Computed values

Within SCAN+rVV10, CdAg5Al10 (space group No. 8) (two solute atoms far from each other) (remark: doubtful: it includes the strain energy of another functional's geometry) is found to have a defect–defect interaction energy (negative if attractive) of -0.200 eV.
An aluminum dopant on a magnesium site in Mg2In9Sn (space group No. 123) (1/4 substitution) was studied in PBEsol, where its electronic DOS in a window of about ±0.4 eV centered on the Fermi energy equals 0.435 states/eV per atom.
BeHg5Te6 (space group No. 8) was studied in SCAN+rVV10 (remark: doubtful: it includes the strain energy of another functional's geometry), where its E_f equals -0.16 eV atom⁻¹.
Within PBEsol+D3(BJ), the (110) surface of NaPSe3 (space group No. 12) (12.0 Å thin film) is found to have an ionization potential of 5.52 eV.
WPt3Cu2 (space group P4/mmm) was studied in PET-OMAD-S (machine-learned potential), where its Hill shear modulus equals 87.20 GPa, its Young's modulus E in the Hill approximation equals 231.2 GPa, its stiffness matrix element C11 equals 356.6 GPa, its stiffness matrix element C12 equals 140.8 GPa, its stiffness matrix element C13 equals 184.1 GPa and its stiffness matrix element C33 equals 262.8 GPa.
Within HSE06, a lanthanum dopant on a vanadium site (12-fold site) in V3B2 (space group No. 127) (1/18 substitution) is found to have an electronic DOS in a window of about ±0.4 eV centered on the Fermi energy of 0.272 states/eV per atom.
The (10-10) surface of ordered Mg0.5Zn0.5S0.5Se0.5 (space group No. 186) (3.5 Å thin film) was studied in PBEsol, where its ionization potential equals 5.96 eV.
The (110) surface of Gd2AgZn (space group P4/mmm) (5.1 Å film) was studied in r2SCAN+SOC, where its electronic DOS in a window of about ±0.2 eV centered on the Fermi energy equals 0.966 states/eV per atom, its maximum site-projected spin moment equals 7.070 Bohr magnetons and its magnitude of the largest atomic orbital magnetic moment equals 0.028 Bohr magnetons.
Within HSE06, Cr3Mn4 (space group No. 139) is found to have an electronic DOS in a window of about ±0.2 eV centered on the Fermi energy of 0.698 states/eV per atom.
MgSbTe2Br (space group No. 12) was studied in HSE06, where its E_f equals -0.72 eV atom⁻¹.
Within OFR2, a neutral titanium-site vacancy in Ti6PdAu (space group No. 200) (calculated in a cell of 32 atoms) is found to have an electronic DOS in a window of about ±0.4 eV centered on the Fermi energy of 1.257 states/eV per atom.
Bi substituting for Ge in Zr2TiGeO8 (space group P2) (1 in 4) was studied in HSE06, where its lattice constant a equals 5.481 Å, its lattice parameter b equals 5.484 Å, its c lattice constant equals 5.825 Å, its average distance from the dopant site to its 6 nearest neighbors equals 2.172 Å and its change in average atomic volume equals 3.209 %.
A neutral silicon-site vacancy in Mg2Pd3Si (space group No. 166) (24-atom supercell, elemental reference states) was studied in r2SCAN, where its formation enthalpy equals 2.43 eV.
A neutral silver-on-lead antisite defect in Cs2AgPbCl6 (space group No. 87) (calculated in a cell of 40 atoms) was studied in optB88-vdW, where its electronic DOS in a window of about ±0.4 eV centered on the Fermi energy equals 0.213 states/eV per atom.
A cadmium dopant on a silicon site in beta-Si3N4 (space group No. 176) (1/18 substitution) was studied in WC (remark: doubtful: the moment doesn't fit the electron count, so bands are partly filled on this k-mesh), where its total spin moment ms of the cell equals 1.664 Bohr magnetons and its maximum site-projected spin moment equals 0.202 Bohr magnetons.
Within PBEsol, ordered CaBiO2I0.25Cl0.75 (space group No. 8) is found to have an electron effective mass m* of 0.74 m_0.